Simulation summary

We ran PET-MAD-S 1.6+D3(BJ) (machine-learned potential) on trigonal CdAs$_2$O$_6$ (cadmium metaarsenate) (space group P$\bar{3}$1m, trigonal) (biaxial ε$_∥$ = +0.75%, (0001) plane) and found that its energy relative to the unstrained cell is 1.656 meV/atom and its mean in-plane stress, positive in tension is 3.192 GPa.
When Ge2BiSbS5 (space group Cm) (-1.5% uniaxial strain along [001]) is calculated with PET-OMat-S (machine-learned potential), the energy relative to the unstrained cell is 0.540 meV/atom and the uniaxial stress, positive in tension is 0.514 GPa.